Computed values

| Compound | Case | Method | Remark | Result |
|---|---|---|---|---|
| F-modified Ge(100) (4.7 F atoms/nm² added to the clean p(2×2) buckled-dimer surface) | recoil ejection of F from the surface, topmost F, bonded to 1 surface Ge atom, initial velocity along the outward normal, 1.28 nm² supercell, T = 0 K | PBEsol on r2SCAN geometries | the same calculation in r2SCAN missed its lab check on differences between elements' cohesive energies | vertical dissociation energy for removing a neutral fluorine atom at fixed geometry 5.07 eV |
| restructured model of amorphous Si3N4 containing NH2 and NH | recoil ejection of N from the surface, momentum imparted along the outward normal to N lying 2.80 Å below the uppermost atom and held to the surface by 3 N-Si bonds, 1.16 nm² surface cell at 0 K | r2SCAN+rVV10 on r2SCAN geometries | not checked against measurements; a learned potential made the glass | vertical dissociation energy for removing a neutral nitrogen atom at fixed geometry 9.83 eV |